Relaxed structures from a DFT study of Ge on In's site at the In core of the 30° Shockley partial in InP (F-43m)

They can include metastable forms and reference structures, such as a clean host or a free molecule. Learned potentials proposed many of the starting structures, and made any amorphous part.

The defect in the perfect supercell (GeIn287P288, charge -1), relaxed in r2SCAN:
576
Lattice="21.7031 -20.4618 0 21.7031 20.4618 0 0 0 16.707" pbc="T T T"
P 21.703 -17.905 -0.001
In 24.114 -17.052 -0.001
P 16.88 -14.495 -0.001
P 24.116 -14.494 -0.001
In 19.291 -13.642 -0.001
In 26.527 -13.64 -0.001
P 12.057 -11.084 -0.001
P 19.292 -11.084 0
P 26.53 -11.082 -0.001
In 14.469 -10.231 0
In 21.703 -10.231 -0.001
In 28.941 -10.229 -0.002
P 14.469 -7.673 0
P 21.704 -7.673 -0.001
In 9.646 -6.821 0
In 16.88 -6.821 0
In 24.117 -6.821 -0.001
P 9.646 -4.263 0
P 16.88 -4.263 0
P 24.115 -4.263 0
P 31.348 -4.262 -0.002
P 38.582 -4.262 0.002
In 4.822 -3.411 0
In 12.057 -3.411 0
In 19.292 -3.41 0
In 26.525 -3.41 0.001
P 4.822 -0.853 -0.001
P 12.057 -0.853 0
P 19.291 -0.852 0
P 26.525 -0.852 0
P 40.993 -0.853 -0.001
In 0 0 0
In 7.234 0 0
In 14.468 0 0
In 21.703 0 0
In 28.936 0 0.001
P 7.234 2.558 -0.001
P 14.468 2.558 0
P 21.703 2.558 0
P 28.938 2.557 0
P 36.171 2.554 -0.001
In 9.645 3.41 0
In 16.88 3.411 0
In 24.115 3.41 0
In 31.35 3.408 0
In 38.582 3.409 -0.001
P 9.645 5.969 -0.001
P 16.88 5.97 0
P 24.115 5.968 0
P 31.349 5.966 -0.001
In 12.056 6.816 0
In 19.292 6.819 -0.001
In 26.527 6.82 0
In 33.76 6.82 -0.001
P 12.055 9.378 0.003
P 19.292 9.378 0
P 26.526 9.377 0
In 21.704 10.23 -0.001
In 28.938 10.23 0
P 21.7 12.788 0
P 28.937 12.788 0
In 24.113 13.64 0
P 24.113 16.198 -0.001
In 19.294 17.052 0
In 20.497 -17.052 2.087
P 20.497 -14.494 2.088
P 27.731 -14.494 2.088
In 15.674 -13.642 2.088
In 22.909 -13.641 2.087
P 15.675 -11.084 2.088
P 22.91 -11.083 2.088
P 30.142 -11.085 2.089
In 10.851 -10.232 2.088
In 18.086 -10.231 2.088
In 25.321 -10.23 2.087
P 10.851 -7.674 2.088
P 18.087 -7.673 2.088
P 25.328 -7.673 2.085
P 32.554 -7.677 2.09
In 13.263 -6.821 2.088
In 20.499 -6.821 2.088
In 27.743 -6.822 2.08
In 34.957 -6.815 2.067
P 6.028 -4.264 2.088
P 13.263 -4.263 2.088
P 20.498 -4.263 2.089
P 27.733 -4.264 2.087
P 34.969 -4.262 2.09
In 8.439 -3.411 2.088
In 15.674 -3.41 2.088
In 22.909 -3.41 2.089
In 30.142 -3.41 2.091
In 37.38 -3.407 2.092
P 1.205 -0.853 2.088
P 8.439 -0.853 2.088
P 15.674 -0.852 2.088
P 22.909 -0.853 2.088
P 30.145 -0.854 2.087
P 37.377 -0.851 2.088
In 3.617 -0.001 2.088
In 10.851 0 2.088
In 18.085 0.001 2.088
In 25.32 0 2.089
In 32.56 -0.01 2.081
In 39.79 0.001 2.088
P 32.557 2.55 2.085
P 3.617 2.557 2.088
P 10.851 2.558 2.088
P 18.085 2.559 2.088
P 25.321 2.557 2.088
P 39.789 2.558 2.088
In 6.028 3.41 2.088
In 13.263 3.411 2.088
In 20.497 3.41 2.088
In 27.732 3.409 2.089
In 34.966 3.409 2.087
P 13.263 5.97 2.088
P 20.497 5.968 2.088
P 27.732 5.967 2.088
P 34.966 5.967 2.087
In 8.439 6.818 2.089
In 15.671 6.834 2.083
In 22.909 6.82 2.088
In 30.144 6.819 2.088
P 15.664 9.399 2.073
P 22.908 9.378 2.088
P 30.143 9.377 2.088
In 10.848 10.227 2.093
In 18.082 10.233 2.085
In 25.32 10.23 2.088
P 18.064 12.791 2.073
P 25.318 12.788 2.088
In 20.484 13.64 2.083
In 27.73 13.64 2.088
P 20.495 16.198 2.088
In 22.908 17.051 2.088
P 21.703 -17.904 4.176
In 24.114 -17.052 4.176
P 16.88 -14.494 4.176
P 24.114 -14.494 4.176
In 19.292 -13.641 4.176
In 26.525 -13.642 4.176
P 12.057 -11.084 4.176
P 19.292 -11.083 4.176
P 26.525 -11.084 4.176
In 14.469 -10.231 4.176
In 21.704 -10.231 4.176
In 28.936 -10.232 4.178
P 14.469 -7.673 4.176
P 21.706 -7.673 4.176
P 28.938 -7.674 4.176
In 9.645 -6.822 4.177
In 16.881 -6.821 4.177
In 24.119 -6.822 4.174
In 31.347 -6.821 4.181
P 9.645 -4.263 4.176
P 16.88 -4.263 4.177
P 24.116 -4.264 4.177
P 31.35 -4.264 4.177
P 38.584 -4.263 4.177
In 4.822 -3.412 4.176
In 12.057 -3.411 4.177
In 19.292 -3.41 4.177
In 26.527 -3.411 4.177
In 33.76 -3.41 4.181
P 4.823 -0.854 4.176
P 12.057 -0.853 4.176
P 19.291 -0.852 4.177
P 26.527 -0.854 4.177
P 33.761 -0.854 4.176
P 40.995 -0.852 4.176
In 0.001 0 4.176
In 7.234 -0.001 4.177
In 14.468 0.001 4.177
In 21.702 0 4.177
In 28.938 -0.001 4.176
In 36.172 0.001 4.177
P 7.234 2.557 4.176
P 14.469 2.559 4.176
P 21.702 2.558 4.177
P 28.939 2.556 4.176
P 36.172 2.558 4.176
In 9.645 3.408 4.176
In 16.879 3.416 4.176
In 24.114 3.41 4.177
In 31.352 3.406 4.174
In 38.583 3.411 4.176
P 9.645 5.967 4.177
P 16.876 5.976 4.172
P 24.114 5.968 4.176
P 31.35 5.965 4.176
In 12.056 6.818 4.177
In 19.289 6.822 4.176
In 26.526 6.82 4.176
In 33.76 6.82 4.176
P 12.057 9.377 4.178
P 19.288 9.381 4.173
P 26.525 9.377 4.176
In 14.467 10.234 4.173
In 21.701 10.232 4.176
In 28.937 10.23 4.176
P 14.464 12.791 4.158
P 21.695 12.789 4.172
P 28.936 12.788 4.177
In 16.876 13.641 4.173
In 24.109 13.64 4.176
P 24.113 16.198 4.176
In 19.292 17.053 4.177
In 20.498 -17.051 6.265
P 20.497 -14.493 6.265
P 27.73 -14.495 6.265
In 15.674 -13.641 6.265
In 22.909 -13.641 6.265
P 15.675 -11.084 6.265
P 22.909 -11.084 6.265
P 30.142 -11.085 6.265
In 10.851 -10.232 6.265
In 18.086 -10.231 6.265
In 25.321 -10.231 6.265
P 10.851 -7.674 6.265
P 18.087 -7.673 6.265
P 25.322 -7.674 6.265
P 32.557 -7.675 6.266
In 13.263 -6.821 6.265
In 20.5 -6.821 6.264
In 27.733 -6.822 6.266
In 34.969 -6.823 6.265
P 6.028 -4.264 6.265
P 13.263 -4.263 6.265
P 20.498 -4.263 6.265
P 27.733 -4.264 6.266
P 34.968 -4.265 6.266
In 8.439 -3.412 6.265
In 15.674 -3.41 6.265
In 22.909 -3.411 6.265
In 30.143 -3.41 6.266
In 37.378 -3.408 6.265
P 1.205 -0.853 6.265
P 8.44 -0.853 6.265
P 15.674 -0.852 6.265
P 22.909 -0.853 6.265
P 30.144 -0.854 6.266
P 37.379 -0.852 6.265
In 3.617 -0.001 6.265
In 10.851 -0.001 6.265
In 18.085 0.003 6.265
In 25.32 -0.001 6.265
In 32.556 -0.001 6.266
In 39.79 0.002 6.265
P 3.616 2.557 6.265
P 10.851 2.557 6.265
P 18.084 2.562 6.265
P 25.32 2.557 6.265
P 32.555 2.556 6.265
P 39.789 2.559 6.265
In 6.028 3.409 6.265
In 13.262 3.41 6.265
In 20.496 3.412 6.265
In 27.732 3.409 6.265
In 34.966 3.41 6.265
P 13.263 5.968 6.265
P 20.496 5.97 6.264
P 27.732 5.967 6.265
P 34.966 5.967 6.265
In 8.438 6.818 6.265
In 15.674 6.823 6.264
In 22.908 6.821 6.264
In 30.144 6.818 6.265
P 15.671 9.382 6.263
P 22.906 9.379 6.264
P 30.143 9.376 6.264
In 10.849 10.229 6.265
In 18.083 10.232 6.264
In 25.319 10.231 6.264
P 18.081 12.79 6.264
P 25.316 12.788 6.265
In 20.494 13.64 6.264
In 27.729 13.64 6.265
P 20.496 16.198 6.265
In 22.908 17.051 6.265
P 21.703 -17.904 8.353
In 24.115 -17.052 8.354
P 16.88 -14.494 8.353
P 24.114 -14.494 8.354
In 19.292 -13.641 8.353
In 26.526 -13.642 8.354
P 12.057 -11.085 8.353
P 19.292 -11.083 8.353
P 26.526 -11.084 8.354
In 14.469 -10.231 8.353
In 21.704 -10.231 8.354
In 28.937 -10.232 8.353
P 14.469 -7.673 8.353
P 21.705 -7.673 8.354
P 28.94 -7.675 8.355
In 9.645 -6.822 8.353
In 16.881 -6.821 8.353
In 24.118 -6.822 8.356
In 31.349 -6.821 8.352
P 9.645 -4.264 8.353
P 16.88 -4.263 8.353
P 24.115 -4.264 8.354
P 31.35 -4.264 8.354
P 38.584 -4.263 8.352
In 4.822 -3.411 8.353
In 12.057 -3.411 8.353
In 19.292 -3.41 8.353
In 26.527 -3.411 8.355
In 33.761 -3.411 8.351
P 4.822 -0.853 8.353
P 12.057 -0.853 8.353
P 19.291 -0.852 8.353
P 26.526 -0.854 8.354
P 33.762 -0.855 8.355
P 40.995 -0.852 8.353
In 0.001 0 8.354
In 7.234 -0.001 8.353
In 14.468 0.001 8.353
In 21.703 0 8.353
In 28.938 -0.001 8.354
In 36.172 0.001 8.352
P 7.234 2.557 8.353
P 14.468 2.559 8.354
P 21.703 2.558 8.353
P 28.938 2.556 8.354
P 36.172 2.558 8.354
In 9.645 3.409 8.354
In 16.879 3.416 8.354
In 24.114 3.41 8.353
In 31.351 3.406 8.356
In 38.584 3.411 8.353
P 9.645 5.967 8.353
P 16.876 5.975 8.356
P 24.114 5.968 8.352
P 31.349 5.965 8.354
In 12.056 6.819 8.353
In 19.289 6.822 8.353
In 26.526 6.82 8.353
In 33.76 6.819 8.354
P 12.058 9.377 8.352
P 19.288 9.381 8.354
P 26.525 9.377 8.352
In 14.468 10.234 8.355
In 21.7 10.232 8.353
In 28.937 10.23 8.353
P 14.465 12.791 8.37
P 21.694 12.789 8.357
P 28.936 12.788 8.353
In 16.877 13.641 8.355
In 24.108 13.64 8.354
P 24.113 16.198 8.353
In 19.293 17.053 8.353
In 20.497 -17.051 10.442
P 20.497 -14.494 10.442
P 27.731 -14.494 10.442
In 15.674 -13.642 10.442
In 22.909 -13.641 10.442
P 15.675 -11.084 10.442
P 22.91 -11.083 10.442
P 30.142 -11.085 10.442
In 10.851 -10.232 10.441
In 18.086 -10.231 10.442
In 25.321 -10.23 10.443
P 10.851 -7.674 10.441
P 18.087 -7.673 10.442
P 25.328 -7.673 10.444
P 32.556 -7.677 10.442
In 13.263 -6.821 10.441
In 20.499 -6.821 10.442
In 27.743 -6.823 10.45
P 6.028 -4.264 10.441
P 13.263 -4.263 10.442
P 20.498 -4.263 10.442
P 27.733 -4.264 10.444
P 34.97 -4.263 10.442
In 8.439 -3.411 10.441
In 15.674 -3.41 10.442
In 22.909 -3.41 10.442
In 30.142 -3.411 10.441
In 37.38 -3.407 10.438
P 1.205 -0.853 10.442
P 8.44 -0.853 10.442
P 15.674 -0.852 10.441
P 22.909 -0.853 10.441
P 30.144 -0.855 10.443
P 37.378 -0.852 10.441
In 3.617 0 10.442
In 10.851 0 10.441
In 18.085 0.001 10.441
In 25.32 0 10.441
In 39.79 0.001 10.441
P 32.557 2.549 10.445
P 3.617 2.558 10.442
P 10.851 2.558 10.442
P 18.085 2.559 10.441
P 25.32 2.557 10.441
P 39.789 2.558 10.442
In 6.028 3.41 10.442
In 13.262 3.411 10.442
In 20.497 3.41 10.441
In 27.732 3.409 10.441
In 34.966 3.408 10.443
P 13.263 5.969 10.442
P 20.496 5.969 10.44
P 27.732 5.967 10.441
P 34.966 5.966 10.442
In 8.44 6.819 10.441
In 15.671 6.833 10.446
In 22.908 6.82 10.441
In 30.144 6.819 10.441
P 22.907 9.378 10.44
P 30.143 9.377 10.441
In 10.849 10.227 10.438
In 18.082 10.233 10.443
In 25.32 10.23 10.441
P 25.318 12.788 10.441
In 20.484 13.64 10.446
In 27.73 13.64 10.441
P 20.495 16.198 10.442
In 22.908 17.051 10.441
In 34.96 -6.817 10.464
In 32.56 -0.011 10.45
P 15.666 9.397 10.454
P 18.064 12.79 10.454
P 21.702 -17.904 12.53
In 24.114 -17.051 12.53
P 16.88 -14.495 12.53
P 24.115 -14.493 12.53
In 19.291 -13.642 12.531
In 26.526 -13.64 12.531
P 12.057 -11.084 12.53
P 19.292 -11.084 12.53
P 26.529 -11.082 12.531
In 14.469 -10.231 12.53
In 21.704 -10.231 12.531
In 28.941 -10.229 12.532
P 14.469 -7.673 12.53
P 21.705 -7.673 12.53
P 28.961 -7.672 12.541
In 9.645 -6.821 12.53
In 16.88 -6.821 12.53
In 24.117 -6.821 12.53
In 31.377 -6.816 12.537
P 9.645 -4.263 12.53
P 16.88 -4.263 12.53
P 24.115 -4.263 12.531
P 31.348 -4.263 12.534
P 38.582 -4.262 12.527
In 4.823 -3.411 12.53
In 12.057 -3.411 12.53
In 19.292 -3.41 12.53
In 26.525 -3.41 12.53
In 33.764 -3.438 12.537
P 4.823 -0.853 12.53
P 12.057 -0.853 12.53
P 19.291 -0.852 12.53
P 26.526 -0.853 12.53
P 33.767 -0.875 12.541
P 40.993 -0.853 12.53
In -0.001 0 12.53
In 7.234 0 12.53
In 14.468 0 12.53
In 21.702 0 12.53
In 28.936 0 12.53
In 36.171 -0.004 12.531
P 7.234 2.558 12.53
P 14.469 2.558 12.53
P 21.703 2.558 12.529
P 28.938 2.557 12.53
P 36.171 2.554 12.531
In 9.645 3.41 12.53
In 16.88 3.411 12.53
In 24.114 3.41 12.53
In 31.35 3.408 12.53
In 38.583 3.409 12.531
P 9.646 5.969 12.53
P 16.879 5.97 12.529
P 24.114 5.968 12.529
P 31.349 5.966 12.53
In 12.057 6.817 12.53
In 19.292 6.819 12.53
In 26.526 6.82 12.53
In 33.76 6.82 12.53
P 12.056 9.379 12.528
P 19.292 9.378 12.528
P 26.526 9.378 12.529
In 14.458 10.245 12.548
In 21.704 10.23 12.529
In 28.937 10.23 12.53
P 21.701 12.788 12.529
P 28.937 12.788 12.53
In 16.863 13.647 12.549
In 24.114 13.64 12.53
P 24.114 16.198 12.53
In 19.294 17.053 12.53
P 14.412 12.828 12.63
In 20.494 -17.054 14.619
P 20.497 -14.496 14.618
P 27.737 -14.488 14.618
In 15.674 -13.642 14.618
In 22.908 -13.642 14.619
P 15.674 -11.084 14.618
P 22.91 -11.084 14.619
P 30.16 -11.065 14.619
In 10.851 -10.232 14.618
In 18.086 -10.231 14.618
In 25.322 -10.231 14.619
P 10.851 -7.674 14.618
P 18.086 -7.673 14.618
P 25.325 -7.673 14.618
P 32.673 -7.633 14.621
In 13.263 -6.821 14.618
In 20.498 -6.821 14.618
In 27.737 -6.821 14.619
Ge 34.966 -6.82 14.617
P 34.967 -4.386 14.62
P 6.028 -4.264 14.618
P 13.263 -4.263 14.618
P 20.497 -4.263 14.619
P 27.731 -4.263 14.619
In 8.44 -3.411 14.618
In 15.674 -3.41 14.619
In 22.908 -3.41 14.619
In 30.139 -3.408 14.619
In 37.371 -3.436 14.618
P 1.205 -0.853 14.618
P 8.44 -0.853 14.618
P 15.674 -0.852 14.618
P 22.908 -0.852 14.618
P 30.143 -0.852 14.619
P 37.365 -0.874 14.618
In 3.617 0.001 14.618
In 10.851 0 14.618
In 18.086 0.001 14.619
In 25.319 0 14.618
In 32.556 -0.005 14.619
In 39.78 -0.01 14.619
P 3.618 2.559 14.618
P 10.851 2.558 14.618
P 18.085 2.559 14.618
P 25.32 2.558 14.618
P 32.556 2.553 14.618
P 39.785 2.551 14.618
In 6.029 3.414 14.618
In 13.263 3.409 14.618
In 20.497 3.41 14.618
In 27.732 3.41 14.618
In 34.966 3.409 14.618
P 13.263 5.968 14.618
P 20.498 5.968 14.618
P 27.732 5.967 14.618
P 34.966 5.966 14.618
In 8.445 6.832 14.618
In 15.675 6.817 14.618
In 22.91 6.82 14.618
In 30.144 6.819 14.618
P 15.677 9.378 14.617
P 22.909 9.377 14.618
P 30.143 9.377 14.618
In 10.874 10.244 14.618
In 18.09 10.227 14.617
In 25.321 10.23 14.618
P 18.086 12.785 14.618
P 25.319 12.788 14.619
In 20.5 13.641 14.618
In 27.731 13.64 14.619
P 20.496 16.198 14.618
In 22.909 17.052 14.618
P 14.406 12.831 16.604
P 28.961 -7.672 16.697
In 31.375 -6.815 16.703
In 33.764 -3.436 16.702
P 33.766 -0.874 16.697
In 36.171 -0.004 16.705
In 14.456 10.245 16.685
In 16.861 13.647 16.686
